Q: What does DFT-PBE give for Mn2OSe in R-3m, No. 166 (under 5 GPa pressure)?
A: The N(E) within ~0.2 eV of EF is 0.464 states/eV per atom, the average Fermi velocity is 3.408 10⁵ m/s, the degree of spin polarisation around EF is -14.52 % and the largest on-site spin moment is 3.582 μ_B.